DFT results

According to HSE, GaAlSeS2 (P-3m1, no. 164) has a computed E_g (direct) of 2.96 eV.
At the r²SCANh level, FrGaSiO4 (Pna2_1, no. 33) shows a computed E_g (direct) of 5.45 eV and a mass density of 5.30 g/cm^3.
According to HSE, 2H-niobium disulfide has a computed E_g (direct) of 0.63 eV.
At the HSE level, chalcopyrite TlCuS2 (I-42d, no. 122) shows a computed E_g (direct) of 0.22 eV, a mass density of 6.17 g/cm^3 and an energy above the convex hull of competing phases of -38 meV atom⁻¹. Experiment gives it a density of 6.13 g/cm³ (chalcopyrite, 298 K).
According to HSE, arsenic(V) oxide (As2O5) (C2/c, no. 15) has a computed E_g (direct) of 4.43 eV, a bandgap calculated with spin–orbit coupling (SOC) of 4.31 eV, a mass density of 4.45 g/cm^3 and an energy above the convex hull of competing phases of 82 meV atom⁻¹. As measured, As2O5 (phase not stated) has a density of 4.32 g/cm³ (described as amorphous powder).
At the HSE level, KInSe (P6_3mc, no. 186) shows a computed E_g (direct) of 1.95 eV and a bandgap calculated with spin–orbit coupling (SOC) of 1.82 eV.
At the r²SCAN level, SrBeBiH (P6_3mc, no. 186) shows a computed E_g (direct) of 1.40 eV.
According to HSE, iron diselenide (FeSe2) (P2_1/c, no. 14) has a computed E_g (direct) of 1.89 eV.
According to HSE, In4SnTe4 (I-43m, no. 217) has a computed E_g (direct) of 1.48 eV.
According to HSE, V2Se9 (C2/c, no. 15) has a computed E_g (direct) of 1.74 eV and a bandgap calculated with spin–orbit coupling (SOC) of 1.63 eV.
At the HSE level, NaLi5MgTe4 (Cmcm) shows a computed E_g (direct) of 3.21 eV.
According to HSEsol, K24Bi7BrCl48 (P-1) has a computed E_g (direct) of 2.66 eV, a bandgap calculated with spin–orbit coupling (SOC) of 2.57 eV, a mass density of 2.77 g/cm^3 and an energy above the convex hull of competing phases of 24 meV atom⁻¹.
At the r²SCAN0 level, Cs3Ta2As4O12Cl (P2_1/m, no. 11) shows a computed E_g (direct) of 5.50 eV, a bandgap calculated with spin–orbit coupling (SOC) of 5.39 eV, a mass density of 4.92 g/cm^3 and an energy above the convex hull of competing phases of -5 meV atom⁻¹.
According to HSE, RbLi4AsI2 (P4/mmm, no. 123) has a computed E_g (direct) of 2.75 eV.
At the HSE level, BiCu2SbS4 (Pmn2_1, no. 31) shows a computed E_g (direct) of 1.67 eV.
According to r²SCAN+rVV10, NaBa4AgAs2Te2 (Pmmn, no. 59) has a computed E_g (direct) of 1.03 eV.